Crystal & Symmetry & System & experimental value & Method & Remark & Result \\
\hline
Rb$_{3}$SeS$_{2}$ & Immm & - & - & DD-RSH-CAM with spin-orbit coupling & - & computed E$_{g}$ 4.0 eV \\
Rb$_{7}$Ag$_{8}$F$_{24}$ & Pm-3m & - & - & r2SCAN & - & atomic volume 17 Å³/atom \\
BaSO4 & P-43m & (100) surface & - & r2SCAN & perhaps lowered by a distortion & surface energy γ 2.2 J/m² \\
Ni$_{9}$Cu$_{3}$Ge$_{10}$Si$_{2}$ & Pm & - & - & r2SCAN+rVV10 & - & bulk elastic modulus 136 GPa \\
Rh$_{2}$VIn & Fm-3m & - & - & r2SCAN & - & heat of formation -0.4 eV per atom \\
rock-salt CaTe(100) slab & Fm-3m & - & - & r2SCAN & - & surface energy γ 0.3 J/m² \\
YScTi$_{2}$Fe$_{6}$Al$_{2}$ & Pm & - & - & r2SCAN & - & heat of formation -0.2 eV per atom \\
ordered Mg$_{0.2}$Zn$_{0.8}$Te & R3m & light: 520, lifetime: 1, gap: HSE06, bands: semilocal & - & a photovoltaic cell's simulation (drift-diffusion, with HSE06's gap and AMSET on r2SCAN's bands) & - & power conversion efficiency under 520 nm laser illumination 60.4 %; open-circuit voltage under 520 nm laser illumination 1.74 V; short-circuit responsivity under a 520 nm laser 406 mA/W; J–V curve fill factor at a laser wavelength of 520 nm 86 % \\
BeScON & Pca2$_{1}$ & - & - & r2SCAN & - & bulk elastic modulus 197 GPa \\
nevskite (BiSe) & - & - & formation enthalpy = -46.1 kJ/mol (298.15 K) & r2SCAN+D4 & - & heat of formation -0.4 eV per atom \\
Be$_{8}$Ni$_{8}$Cr$_{14}$UO$_{40}$ & P2/m & - & - & r2SCAN & - & heat of formation -2.3 eV per atom \\
PdGa2Se4 & Pnnm & - & - & r2SCAN+rVV10 & - & density 5.63 g/cm3; ΔE vs. competing phases 0 meV atom⁻¹; cohesive energy E$_{c}$ 3.65 eV per atom \\
B46C13 & P1 & - & - & diffusion Monte Carlo on cohesion (with LDA's fixed nodes) & - & cohesive energy E$_{coh}$ from diffusion quantum Monte Carlo 6.47 eV per atom \\
SrTaSO7 & P1 & - & - & r2SCAN & - & largest atomic magnetic moment 0.56 Bohr magnetons; saturation magnetic polarisation J$_{s}$ 0.00 T; energetic preference for ferromagnetism over the lowest-lying alternative ordering -5 meV per magnetic atom \\
Ni$_{3}$CoMnGeO$_{8}$ & R3m & - & - & r2SCAN+U & - & magnetic moment per atom 0.0 μB per atom \\
Zn2OS & R3m & - & - & r2SCAN+rVV10 & - & heat of formation -1.2 eV per atom \\
SrZn$_{2}$O$_{3}$ & Immm & - & - & HSE06 & - & computed E$_{g}$ (direct) 3.63 eV \\
Ce$_{2}$O$_{3}$ & P-3m1 & - & - & r2SCAN+U & not an altermagnet & degree of spin polarisation of a current flowing in the best direction 0.00 %; largest altermagnetic splitting between spin-up and spin-down bands 0.00 eV; average altermagnetic spin splitting 0.000 eV \\
CrMn2Co3B3 & Pmma & - & - & r2SCAN & - & magnetic moment per atom 1.2 μB per atom \\
Cu$_{2}$SiO$_{3}$(SeO$_{3}$) & P-1 & - & - & r2SCAN+rVV10 & - & atomic volume 13 Å³/atom \\
CoSnF7 & P21 & - & - & r2SCAN+U+rVV10 & - & magnetic moment per atom 0.0 μB per atom \\
TiMo$_{2}$Fe & F-43m & - & - & r2SCAN & - & heat of formation 0.0 eV per atom \\
RbLi(NO3)2 & P2_1, No. 4 & - & - & HSE06 & - & computed E$_{g}$ (direct) 5.36 eV \\
ZrMo2O7 & P21 & - & - & r2SCAN+rVV10 & - & magnetic moment per atom 0.0 μB per atom \\